{"compound": "subsurface interstitial O under the Si-terminated C49-TiSi2(021) surface", "system": "axes a < c < b, the most weakly bound atom of an adsorbed layer of 9.8 O atoms/nm² (8 per cell), with the others left on the surface, most stable site up to 2.37 Å deep", "method": "RPBE on rescaled rev-vdW-DF2 geometries", "remark": "the same calculation in rev-vdW-DF2 missed its lab check on pure metals; the real surface would probably be partly covered by its own adatoms; the layer reconstructs the surface, and other reconstructions may be lower; a whole plane shifted sideways, so it may depend on the slab's size; metastable, as a structure with another adatom moved lies over 1 eV lower", "relative energy vs. surface O [eV]": 0.79}
{"compound": "O at a subsurface interstitial site of the N-terminated ε-phase TaN(10-11) surface", "system": "the most weakly bound atom of an adsorbed layer of 9.5 O atoms/nm² (8 per cell), with the others left on the surface, most stable site up to 2.15 Å deep", "method": "BEEF-vdW on rescaled rev-vdW-DF2 geometries", "remark": "the same calculation in rev-vdW-DF2 missed its lab check on pure metals; the layer reconstructs the surface, and other reconstructions may be lower; a whole plane shifted sideways, so it may depend on the slab's size; reference state: metastable, as a structure with a displaced host atom lies lower", "relative energy vs. surface O [eV]": 0.39}